Simulation summary

A N-site vacancy (VN) in h-boron nitride (at the measured lattice, charge 0, spin 1/2, about Cs symmetry, nucleus: N with 3 B at 1.43 to 1.46 Å, 3.78 Å from the atom with the most spin, mean of 2 alike) was studied in HSE06, where its smallest-magnitude principal value of the ¹⁴N hyperfine tensor equals 2.32 MHz, its intermediate-magnitude principal value of the ¹⁴N hyperfine tensor equals 2.67 MHz, its principal ¹⁴N hyperfine coupling constant of largest magnitude equals 5.03 MHz and its part of the ¹⁴N hyperfine constant a_iso due to core-electron spin polarization equals -0.29 MHz.
Within HSE06, a pair made of C incorporated on the N sublattice and P incorporated on the Si sublattice (CN–PSi) in β-trisilicon tetranitride (P6₃/m, No. 176) (charge +1, spin 1/2, on the N site with 3 Si at a mean 1.73 Å, about Cs symmetry, nucleus: N with 3 Si at 1.73 to 1.75 Å, 2.82 Å from the atom with the most spin, mean of 2 alike) is found to have a smallest-magnitude principal value of the ¹⁴N hyperfine tensor of 3.43 MHz, an intermediate-magnitude principal value of the ¹⁴N hyperfine tensor of 3.44 MHz, a principal ¹⁴N hyperfine coupling constant of largest magnitude of 15.5 MHz and a part of the ¹⁴N hyperfine constant a_iso due to core-electron spin polarization of -3.82 MHz.